Simulation summary

[r2SCAN meta-GGA] (10-10)-oriented trigonal Co2 Pd1 Si6 surface (space group P-3m1, #164), 13.1 Å film: average nearest-neighbor distance = 2.281 angstrom, film thickness t from the outermost nuclear positions = 11.98 angstrom, smallest interatomic separation = 2.204 angstrom
[GGA-PBE] Ni3 Pd1, thin (111)-oriented layer, about 8 Å thick, with Co for the outermost Ni: work function = 5.00 eV
[GGA-PBEsol] cubic ordered HgTe0.25Se0.75 (space group P-43m, #215): formation energy per atom = -0.18 eV per atom
[SevenNet-l3i5 (machine-learned potential)] monoclinic Ag2 Al3 Co2 (space group Cm, #8): lowest zone-center optical phonon frequency (negative if imaginary) = 69.98 cm⁻¹